According to r2SCAN, a hole trapped by its own lattice distortion in CuAu-I Ga0.5Al0.5As (remark: no self-trapped carrier was found) has a trapping energy of 0.00 eV.
At the r²SCAN with HSE06 band edges level, N on O's site in Sr4Bi2O9 (space group P21/c) (site 4e at 0.23 0.54 0.47, in equilibrium with the phases into which the crystal would decompose) shows a formation energy with Fermi level at valence band top (charge +3) of -0.83 eV, a formation energy with Fermi level at valence band top (charge +2) of 0.14 eV, a formation energy with Fermi level at valence band top (charge +1) of 2.45 eV, a formation energy with Fermi level at valence band top (charge 0) of 4.77 eV and a formation energy with Fermi level at valence band top (charge -1) of 6.70 eV.
According to r²SCAN+U, a (001)-oriented surface of tetragonal zirconium vanadium oxide (ZrVO4) (space group I41/a, tetragonal) (terminated by 2 O over ZrV) has an outer atoms move out from slab middle (O) of 0.02 Å.
According to HSE06, C on O's site next to Hf on Zr's site in monoclinic ZrO2 (space group P21/c) has a metastable transition level above valence band (+5/+4) of 1.94 eV, a metastable transition level below conduction band (+5/+4) of 3.27 eV, a metastable transition level above valence band (+3/+2) of 3.01 eV, a metastable transition level below conduction band (+3/+2) of 2.20 eV, a metastable transition level above valence band (+2/+1) of 2.88 eV and a metastable transition level below conduction band (+2/+1) of 2.33 eV.
At the r²SCAN with HSE06 band edges level, the point defect Al_Zn in tetragonal barium lanthanum zinc oxide (BaLa2ZnO5) (space group I4/mcm, tetragonal) (remark: further charges may be stable) shows a unpaired electrons (charge +1) of 0.00 and a unpaired electrons (charge 0) of 1.
At the r²SCAN with HSE06 band edges level, Cd2Si2AsP3 (space group C2) shows a p type limit above valence band of -0.06 eV and a n type limit below conduction band of 0.03 eV.
At the HSE06 level, the point defect Ge_i in orthorhombic Sr2GeO4 (space group Fddd, orthorhombic) (remark: further charges may be stable) shows a transition level above valence band (+4/+2) of 1.52 eV, a transition level below conduction band (+4/+2) of 3.71 eV, a transition level above valence band (+2/0) of 3.25 eV and a transition level below conduction band (+2/0) of 1.98 eV.
According to r²SCAN+rVV10, a dilute Bi impurity in hexagonal Sb2Te (remark: it replaces Sb) has a heat of solution at saturation of 0.07 eV and a change of volume of 3.9 Å³ per solute atom.
At the r²SCAN with HSE06 band edges level, the point defect Cd_Zn in triclinic ordered AgCd0.5Zn1.5GaS4 (space group P1, triclinic) (under growth conditions most conducive to the defect, on the 1a site at (0.49, 0.83, 0.76)) shows a formation energy with Fermi level at valence band top (charge 0) of -0.02 eV.
According to r²SCAN with HSE06 band edges, the point defect Hf_K in monoclinic KHfS2F (space group P21/m, monoclinic) (under the most favorable growth conditions for the defect) has a formation energy with Fermi level at valence band top (charge +2) of -1.71 eV.
According to r²SCAN with HSE06 band edges, the point defect Li_Mg in hexagonal KMgP3O9 (space group P-6c2, hexagonal) (remark: further charges may be stable) has a zero phonon line (electron capture at charge 0) of 5.15 eV, a relaxation energy (electron capture at charge 0) of 1.41 eV, a mean phonon energy (electron capture at charge 0) of 94 meV, a lower bound on the Huang Rhys factor (electron capture at charge 0) of 15.0, a classical barrier to nonradiative capture (electron capture at charge 0) of 2.48 eV and an emission peak if radiative (electron capture at charge 0) of 3.74 eV.
According to r2SCAN, the (001) surface of Ti3MnFe2 (space group P4/mmm) (ending in Mn over Ti) has a work function of 3.55 eV.
At the r2SCAN level, a (10-10)-oriented surface of hexagonal ScAl3 intermetallic (space group P63/mmc, hexagonal) (terminated by Sc over Al) shows a work function of 4.16 eV.
At the r2SCAN level, a pair of Cd_Mg and Mg_Cd antisite defects in tetragonal ordered Mg0.2Cd0.8O (space group I-4, tetragonal) (charge: 0) shows an energy to exchange two nearby atoms of 0.11 eV.
According to r²SCAN with HSE06 band edges, the point defect Sn_Bi in monoclinic barium lanthanum bismuth oxide (Ba2LaBiO6) (space group C2/m, monoclinic) (under the most favorable growth conditions for the defect) has a formation energy with Fermi level at valence band top (charge +1) of 0.43 eV, a formation energy with Fermi level at valence band top (charge 0) of 1.33 eV and a formation energy with Fermi level at valence band top (charge -1) of 2.45 eV.
According to r2SCAN, a nearest-neighbor Sc_Al–V_N pair in aluminum nitride (AlN) (remark: at or just beyond a band edge in HSE06) has a transition level above valence band (-2/-3) of 5.20 eV.
According to r²SCAN+rVV10 with HSE06 band edges, Sr on Ag's site in AgZnInSe3 (space group Cm) (in the growth that favours it most) has a formation energy with Fermi level at valence band top (charge +1) of 0.98 eV and a formation energy with Fermi level at valence band top (charge 0) of 1.92 eV.
According to r²SCAN with HSE06 band edges, the point defect F_Se in rhombohedral ZnAlAsSe (space group R3m, rhombohedral) (under the most favorable growth conditions for the defect) has a formation energy with Fermi level in mid gap of 1.78 eV.
At the r²SCAN+rVV10 level, a random mixed crystal of PbxLa1−xTe (x = 0.5) (space group Fm-3m, cubic) (remark: The cell didn't keep the structure that is given, since its atoms moved up to 1.4 Å from their sites, so its values are those of a distorted form) shows a volume of 35.1 Å³/atom.
At the r2SCAN level, Co_i diffusion in zinc-blende BN (singly positive, unpaired electrons: 2) shows a migration barrier (in all three dimensions) of 1.45 eV.
At the r2SCAN level, the point defect V_Ti^0 in monoclinic TiGeSi (space group C2/c, monoclinic) (under titanium-rich conditions) shows a formation energy of 3.62 eV.
According to r²SCAN+rVV10 with HSE06 band edges, the point defect Fe_W in 2H-WSe2 (space group P63/mmc, hexagonal) (under the most favorable growth conditions for the defect) has a formation energy with Fermi level in mid gap of 1.84 eV.
According to r2SCAN, a random mixed crystal of IrxRh1−xO2 (x = 0.75) (space group P42/mnm, tetragonal) has a formation energy of -0.96 eV/atom.
According to HSE06, C on As's site in Ti2Ir2BiAs (space group Pm) (site 1a at 0.99 0 0.51) has a transition level above valence band (+1/0) of 0.21 eV, a transition level below conduction band (+1/0) of 1.03 eV, a transition level above valence band (0/-1) of 0.30 eV and a transition level below conduction band (0/-1) of 0.94 eV.